Calculated properties

DFT-PBEsol predicts that La3SnO in Pm-3m has a lowest ω_opt(Γ) (< 0 if imaginary) of 96.26 1/cm, an electron-phonon coupling parameter of 0.613 and an electron MFP at room temperature of 3.559 nm.